RuO2(110)/Na2Te(111) by r2SCAN+rVV10 (remark: this method failed a lab check: work of separation) → work of separation (WoS) 0.606 J m⁻²
CdTe(100)/PbTe(100) by r2SCAN+rVV10 → work of separation (WoS) 0.561 J m⁻², minimum distance across the interface d_min 3.14 Å, interface dipole Δ 0.477 eV
SrMnO3(100)/K2PaF7(11-1) by r2SCAN+rVV10 → work of separation (WoS) 0.729 J m⁻², minimum distance across the interface d_min 1.92 Å, interface dipole Δ 0.776 eV
SrS(100)/As2Se3(010) by r2SCAN+rVV10 → work of separation (WoS) 0.357 J m⁻², minimum distance across the interface d_min 3.03 Å, interface dipole Δ -0.445 eV
NaCl(100)/SiS2(010) by r2SCAN+rVV10 → work of separation (WoS) 0.239 J m⁻², minimum distance across the interface d_min 2.98 Å, interface dipole Δ 0.117 eV
RbCl(100)/BAs(110) by r2SCAN+rVV10 → work of separation (WoS) 0.213 J m⁻², minimum distance across the interface d_min 3.69 Å, interface dipole Δ -0.335 eV
InAs(110)/NaScO2(10-14) by r2SCAN+rVV10 → work of separation (WoS) 0.403 J m⁻², minimum distance across the interface d_min 2.18 Å, interface dipole Δ 1.26 eV
Cmcm NiB(111) on P63mc AlN(10-10) by r2SCAN+rVV10 (remark: this method failed a lab check: work of separation) → work of separation (WoS) 2.37 J m⁻²
R-3m PdCoO2(01-12) on F-43m BAs(110) by r2SCAN+rVV10 (remark: this method failed a lab check: work of separation) → work of separation (WoS) 1.49 J m⁻²
TiO2(112) [I4_1/amd]/CdCN2(11-20), lattice match 3 by r2SCAN+rVV10 → work of separation (WoS) 0.596 J m⁻², minimum distance across the interface d_min 2.11 Å, interface dipole Δ 1.58 eV
Bi2Ti4O11(100)/RbO(011) by r2SCAN+rVV10 → work of separation (WoS) 0.493 J m⁻², minimum distance across the interface d_min 2.14 Å, interface dipole Δ 2.29 eV
TaS2(0001)/BaSe(100) by r2SCAN+rVV10 (remark: this method failed a lab check: work of separation) → work of separation (WoS) 0.511 J m⁻²
ZrPtGe(001)/AlN(10-10) by r2SCAN+rVV10 (remark: this method failed a lab check: work of separation) → work of separation (WoS) 2.20 J m⁻²
hexagonal BN(0001)/ZrMo2O8(20-1) by r2SCAN+rVV10 → work of separation (WoS) 0.234 J m⁻², minimum distance across the interface d_min 2.94 Å, interface dipole Δ -0.173 eV
Ag(111)/Li2ZrF6(20-21) by r2SCAN+rVV10 (remark: this method failed a lab check: work of separation) → work of separation (WoS) 0.240 J m⁻²
Nb2O5(001)/ScAlN2(010) [wurtzite (10-10)] by r2SCAN+rVV10 → work of separation (WoS) 1.84 J m⁻², minimum distance across the interface d_min 1.96 Å, interface dipole Δ 3.14 eV